| Crystal | Symmetry | Method | Resistivity of a square wire of width 8 nm at 300 K [micro-ohm cm] |
|---|---|---|---|
| In2Cd2YLa | P3m1 | DFT (PBEsol) | 64.4 |
| Hf2BTe | P63/mmc | DFT (PBEsol) | 42.2 |
| Rh2RbP2 | I4/mmm | DFT (PBEsol) | 27.9 |
| BiSnNi3S2 | R-3m | DFT (PBEsol) | 37.3 |
| PtZr2 | I4/mmm | DFT (PBEsol) | 31.9 |
| Os2CaP2 | I4/mmm | DFT (PBEsol) | 34.8 |
| Hg3AuBaCs | P3m1 | DFT (PBEsol) | 83.4 |
| Al2MgBaSi | I4mm | DFT (PBEsol) | 82.2 |
| Y2PPo | R-3m | DFT (PBEsol) | 36.9 |
| Al3Au2AgOs2 | P4/mmm | DFT (PBEsol) | 18.0 |
| NaCl-type thorium monoantimonide | - | DFT (PBEsol) | 28.5 |
| Ga2Ru | I4/mmm | DFT (PBEsol) | 79.7 |